First-principles data

1. PdPt3Ge4 [Pm]: PET-MAD-S 1.6 (machine-learned potential) volume 16.4 Å³ per atom
2. CdMg<sub>2</sub>STe<sub>2</sub> [C222, no. 21]: r²SCAN (remark: without LO-TO splitting) highest zone-center phonon 307 cm⁻¹